Simulation summary

Q: What does harmonic phonons (r²SCAN+U, with PBEsol+U's Born charges) give for MgMnSi₂O₆ [C2/c, monoclinic]?
A: The lowest q = 0 optical phonon wavenumber at the r2SCAN+U level (negative for an unstable mode) is 104 cm-1, the max. phonon frequency at q = 0 (r2SCAN+U, without NAC) is 1054 cm-1, the r2SCAN+U frequency of the lowest cell-doubling zone-boundary phonon (imaginary modes listed as negative) is 47 cm-1, the largest imaginary phonon frequency (r2SCAN+U, reported as negative, 0 if none) is 0 cm-1, the maximum phonon frequency ω_max calculated with r²SCAN+U is 1140 cm-1 and the average phonon frequency (r2SCAN+U) is 472 cm-1.

Task: estimate the r²SCAN+U+rVV10, harmonic result for Ga₂MoO₆ [P4₂/mnm, tetragonal].
Answer: lowest q = 0 optical phonon wavenumber at the r2SCAN+U level (negative for an unstable mode) 45 cm-1, max. phonon frequency at q = 0 (r2SCAN+U, without NAC) 850 cm-1, r2SCAN+U frequency of the lowest cell-doubling zone-boundary phonon (imaginary modes listed as negative) 38 cm-1, largest imaginary phonon frequency (r2SCAN+U, reported as negative, 0 if none) 0 cm-1, maximum phonon frequency ω_max calculated with r²SCAN+U 853 cm-1 and average phonon frequency (r2SCAN+U) 387 cm-1

Task: estimate the r²SCAN+U, harmonic result for CrZr₂O₆ [P-1, triclinic].
Answer: lowest q = 0 optical phonon wavenumber at the r2SCAN+U level (negative for an unstable mode) 74 cm-1, max. phonon frequency at q = 0 (r2SCAN+U, without NAC) 776 cm-1, r2SCAN+U frequency of the lowest cell-doubling zone-boundary phonon (imaginary modes listed as negative) -35 cm-1, largest imaginary phonon frequency (r2SCAN+U, reported as negative, 0 if none) -35 cm-1 and maximum phonon frequency ω_max calculated with r²SCAN+U 797 cm-1

Q: What does r²SCAN+U, harmonic give for CuFeO3 [R-3]?
A: The lowest q = 0 optical phonon wavenumber at the r2SCAN+U level (negative for an unstable mode) is 185 cm-1, the max. phonon frequency at q = 0 (r2SCAN+U, without NAC) is 610 cm-1, the r2SCAN+U frequency of the lowest cell-doubling zone-boundary phonon (imaginary modes listed as negative) is 131 cm-1, the largest imaginary phonon frequency (r2SCAN+U, reported as negative, 0 if none) is 0 cm-1, the maximum phonon frequency ω_max calculated with r²SCAN+U is 618 cm-1 and the average phonon frequency (r2SCAN+U) is 359 cm-1.

Q: What does harmonic phonons (r²SCAN+U+rVV10, with PBEsol+U's Born charges) give for MnTaOF₅·4H₂O [P2₁, monoclinic]?
A: The lowest q = 0 optical phonon wavenumber at the r2SCAN+U level (negative for an unstable mode) is 37 cm-1, the max. phonon frequency at q = 0 (r2SCAN+U, without NAC) is 3722 cm-1, the r2SCAN+U frequency of the lowest cell-doubling zone-boundary phonon (imaginary modes listed as negative) is 27 cm-1, the largest imaginary phonon frequency (r2SCAN+U, reported as negative, 0 if none) is 0 cm-1, the maximum phonon frequency ω_max calculated with r²SCAN+U is 3724 cm-1 and the average phonon frequency (r2SCAN+U) is 861 cm-1.